Calculated properties

At the r2SCAN meta-GGA level, a (11-20)-oriented surface of Sc₂YS₃ [P-3m1] (5.6 Å thick layer) shows an E_surf of 1.1 J m⁻².
At the r²SCAN-L level, a (100)-oriented surface of Ti₂PdGe₂ [P4/mbm] (9.6 Å thick layer) (remark: doubtful: it includes the strain energy of another functional's geometry) shows an E_surf of 1.7 J m⁻².